{"compound": "Zr4SiGe", "space_group": "I422", "method": "LDA (VWN)", "electronic density of states near the Fermi level (within about 0.4 eV) [states/eV per atom]": 0.598}